Simulation summary

Calculations on the reaction AlH(N(CH3)3)* → Al(N(CH3)3)* + H* on Al-terminated Al3Ta(110) with rev-vdW-DF2 (remark: the saddle has no imaginary mode on a rigid slab) yield an Al-H separation at the saddle point for the dissociating bond of 2.94 Å, a Q_ads^TS (Bader, net) of -0.46 e and a ΔZPE‡ (forward) of -0.02 eV.
Calculations on the aqueous conversion of [Y(C3H2O4)(H2O)5]⁺ (capped trigonal prismatic, singlet, ligand bound by 2 carboxyl O) to [Y(C3H2O4)(H2O)8]⁺ (tricapped trigonal prismatic, singlet, ligand bound by 1 carboxyl O) (balanced by liquid water; ligand, in any protonation state: malonate) with PBE0-D3(BJ)/SMD//B3LYP-D4 with no outer waters (remark: not checked against measurements) yield a change in standard Gibbs free energy at 25 °C of 39.1 kJ/mol.
Calculations on the reaction NiCl* → Ni* + Cl* on Ni/Si-terminated NiSi(111) with r2SCAN+rVV10//rev-vdW-DF2 (remark: the same calculation in rev-vdW-DF2 missed its lab check; the saddle has no imaginary mode on a rigid slab; the surface itself rearranges; the barrier may be too low, as DFT didn't follow the whole path) yield an activation energy from the adsorbed reactant of 0.83 eV.
Calculations on the gas-phase dissociation PhCOOH → Ph + HOCO (parent molecule: benzoic acid) with r2SCAN-D4//ωB97X-D3(BJ) (remark: not checked against measurements) yield an energy required to break the bond at T = 0 K of 4.35 eV.
Calculations on Pt adatom on free-standing N-doped monovacancy graphene, with the 3 atoms around the C vacancy replaced by N with r2SCAN+rVV10 (remark: this method missed its lab check) yield an E_ads at the most favorable site, referenced to the isolated atom, positive for binding of 3.34 eV, a saddle-point energy for permeation relative to the free atom of -0.95 eV, an energy at the most stable site relative to bulk Pt of 2.77 eV, a ΔETS for passing through the sheet (ref. bulk Pt) of 5.16 eV, a ΔE at the most stable site, relative to an adatom on the defect-free sheet of -1.59 eV and an energy relative to an adatom on the pristine sheet at the transition state for passing through of 0.80 eV.
With LDA on r2SCAN+rVV10 geometries, we obtain for a substrate-free cubic CeO2 film (Fm-3m fluorite phase, (111) orientation, 5 cation layers) (double-sided H2O adsorption, 7 per side per 51 Å² cell) (remark: not checked against measurements; some molecules are loosely bound and turn easily; sensitive to the arrangement of H) an absolute difference in E_vac between the top and bottom surfaces of 0.00 eV.
Calculations on Hf substituting for Al in YAG (Y3Al5O12) in Ia-3d, No. 230 (Wyckoff 16a site with 6 O neighbours, mean distance 1.92 Å, chemical potentials set to the elemental phases) with HSE06 (remark: a hybrid suits this metal reservoir poorly; not checked against measurements) yield a formation energy with the Fermi level at midgap of -1.46 eV, a favored charge state for the Fermi level at the gap center of 1 e and an E_form at the VBM (q = +1) of -4.61 eV.
Calculations on gaseous MoCl4Br (name: bromotetrachloromolybdenum) with ωB97M-V without VV10//ωB97X-D3(BJ) (remark: not checked against measurements) yield a mean static electronic polarizability ⟨α⟩ of 19.5 Å^3.
Calculations on W(CO)6 on β-Si3N4(0001) with surface coverages of 6.0 NH2/nm² and 6.0 NH/nm² (non-dissociative adsorption, θ = 0.67 nm⁻²) with rev-vdW-DF2//r2SCAN+rVV10 (remark: not checked against measurements; at best metastable, as a reacted form is lower in r2SCAN+rVV10) yield an Ead (negative values indicate attraction to the surface) of -0.33 eV.
With r2SCAN+rVV10, we obtain for the reaction Mo(CO)6 → Mo(CO)5* + CO* at a full inhibitor layer of trimethylamine (bound by NMe3 → C3H8N* + ½ H2; 3.3 per nm²) on bare Mo(110) (1.54 nm² cell) (remark: not checked against measurements) a ΔE, separated reactants → adsorbed products of -2.59 eV.
With ωB97M-V/SMD//B3LYP-D4, we obtain for TS3 for Si–N cleavage in Si(NH2)2(OH)-NHSiH3 (Si3N4 cluster model) by NH2O⁻ in water (3 further explicit waters, etchant at 1 mol/L, associative path; at this point: Si-N breaks) a Si-N WBO (bond to leaving group) of 0.20, an intrinsic atomic orbital partial charge on the central silicon atom of 1.77 e and a net atomic charge of the leaving N from IAO population analysis of -0.99 e.
Calculations on an O atom (bonded to 2 In and 1 Zn; to 2 In and 2 Zn without the defect; 2.70 Å from the defect) at interstitial H (charge -1; as H on metal; nearest metals Zn at 1.6 Å, Zn at 1.7 Å, Zn at 2.7 Å, Zn at 2.7 Å and Zn at 2.8 Å) in amorphous In-Zn mixed oxide with a molar In-to-Zn ratio of 1:5 with r2SCAN (remark: such values missed their lab check; a learned potential made the glass; usually not the lowest form at this charge; the sign means little, as η is near 1) yield a ¹⁷O NMR quadrupolar coupling parameter C_Q of 4.41 MHz and an electric field gradient asymmetry parameter of 0.90.
Calculations on the ligand-exchange reaction CpNi(allyl) + Si2H6 → CpNiH + CH2CHCH2SiH2SiH3 in the gas phase with transition-state theory with Eckart tunneling on r2SCAN-D4//ωB97X-D3(BJ) (remark: not checked against measurements; part of the path wasn't followed, so the barrier may be higher; needs a change of spin, so may be far slower) yield a log10 of the singlet-channel high-pressure limiting rate coefficient in cm³ molecule⁻¹ s⁻¹ at 100 °C of -28.4, a log10 of the singlet-channel high-pressure limiting rate coefficient in cm³ molecule⁻¹ s⁻¹ at 200 °C of -25.4, a log10 of the singlet-channel high-pressure limiting rate coefficient in cm³ molecule⁻¹ s⁻¹ at 300 °C of -23.5 and a log10 of the singlet-channel high-pressure limiting rate coefficient in cm³ molecule⁻¹ s⁻¹ at 400 °C of -22.1.
Calculations on an ordered monolayer of the thiol C12H10S (R-SH → RS* + H*, R = biphenyl-4-yl, H* on a surface anion) on bare monoclinic HfO2(001) with optB88-vdW on rev-vdW-DF2 geometries (remark: not checked against measurements; a small difference, which magnifies errors; at one density or more, includes a rearrangement of the surface) yield a grafting energy per additional molecule between grafting densities of 2.53 and 3.79 nm⁻² (negative = favourable) of -2.0 eV.
Calculations on an O atom (neighbours Zn at 1.94 Å (which has 5 O), Zn at 1.99 Å (4 O), Ga at 2.11 Å (6 O), In at 2.15 Å (5 O); 2.35 Å from the defect) with the most spin in its sphere at interstitial H (charge 0; as H on metal; nearest metals Zn at 1.7 Å, Zn at 1.7 Å, Ga at 2.7 Å, Zn at 3.1 Å and In at 3.2 Å) in amorphous In-Ga-Zn oxide (In:Ga:Zn = 1:1:2) with LAK on r2SCAN geometries (remark: a learned potential made the glass; the structure isn't a minimum in HSE06; this form is never the stable one in HSE06) yield an A_iso(¹⁷O) of -51.0 MHz, a smallest-magnitude ¹⁷O A-tensor principal component of -19.0 MHz, a principal ¹⁷O hyperfine coupling constant of intermediate magnitude of -20.0 MHz and a ¹⁷O hyperfine coupling Azz (largest-magnitude principal value) of -114 MHz.
With scalar-relativistic r2SCAN, we obtain for an isolated neutral Ar–Zr atom pair (lowest-energy electronic solution found, vs. two non-interacting atoms) (remark: not checked against measurements; r2SCAN's free Zr atom has a configuration that isn't the lowest in CCSD(T)) an interatomic potential at 1.6 Å of 14.07 eV, an interatomic potential at 1.8 Å of 6.647 eV, an interatomic potential at 2 Å of 3.103 eV, an interatomic potential at 2.2 Å of 1.365 eV, an interatomic potential at 2.4 Å of 0.556 eV and an interatomic potential at 2.6 Å of 0.209 eV.